Calculated properties

RbOsO4F (C2/m) by r²SCAN -> V/N 23 Å3/atom
Gd2H2ICl3 (P3m1) by r2SCAN+rVV10 -> V/N 22 Å3/atom